Task: estimate the TASK result for LuAlSi2O7 (space group C2, #5) (remark: doubtful).
Answer: hole mass (harmonic mean over directions) 3.025 m_e

Q: What does r2SCAN give for Zn2GaPN4 (space group I-4, #82) (+3% equibiaxial strain in (001), other strain components zero)?
A: The energy relative to the unstrained cell is 24.28 meV/atom and the mean in-plane stress, positive in tension is 11.45 GPa.

Task: estimate the PBEsol result for ordered ZrWAl0.75Ga0.25 (space group Amm2, #38) (using the Zr4Nb4Al3Ga cell parameters) (remark: without LO-TO splitting).
Answer: highest zone-center phonon 345 cm-1

Q: What does PET-MAD-S 1.6 (machine-learned potential) give for In4Ga2P3As3 (space group Pmm2, #25)?
A: The shear modulus (Hill average) is 33.01 GPa, the Young's modulus (Hill average) is 84.30 GPa, the Poisson's ratio (Hill average) is 0.277, the Vickers hardness (empirical estimate) is 4.985 GPa, the longitudinal speed of sound in a polycrystal is 4.602 km/s and the transverse speed of sound in a polycrystal is 2.557 km/s.

Task: estimate the PET-OMAD-S (machine-learned potential) result for Ta3In (space group P4/mmm, #123) (+1.6% [001] uniaxial strain).
Answer: volume 18.5 Å³/atom

Task: estimate the PBEsol result for Ti2AlN (space group R3m, #160).
Answer: volume 12.9 Å³/atom

Q: What does PBEsol give for ordered MgS0.5Te0.5 (space group R3m, #160) (biaxially strained by +3% in the (0001) plane) (remark: without LO-TO splitting)?
A: The highest zone-center phonon is 337 cm-1.

Task: estimate the GFN1-xTB (tight binding) result for ordered InP0.5As0.5 (space group R3m, #160).
Answer: volume 27.3 Å³/atom

Task: estimate the PBEsol result for Mo2Zn (space group P-3m1, #164).
Answer: resistivity at 300 K 11.9 μΩ cm

Q: What does MS1 give for Li2TaBiO6 (space group R3, #146)?
A: The volume is 11.1 Å³/atom.

Q: What does HISS give for ordered Zn0.25Mg0.75Se0.25Te0.75 (space group Pmm2, #25)?
A: The theoretical smallest direct gap is 2.840 eV.

Q: What does HSE06 give for BaSiP2O8 (space group C2/m, #12) (-3% [010] uniaxial strain)?
A: The theoretical band gap is 7.27 eV.

Q: What does PBEsol give for AgIn (space group P-1)?
A: The formation energy is -0.03 eV/atom.

Q: What does LDA give for SrSi2 (space group P-3m1, #164)?
A: The density of states within about 0.4 eV of the Fermi level is 0.261 states/eV per atom.

Q: What does OFR2 give for NaLiSrSiO4 (space group I-4, #82)?
A: The volume is 11.9 Å³/atom.

Q: What does PET-MAD-S 1.6 (machine-learned potential) give for Ba2BeAs2 (space group Cmc2_1, #36)?
A: The volume is 30.8 Å³/atom.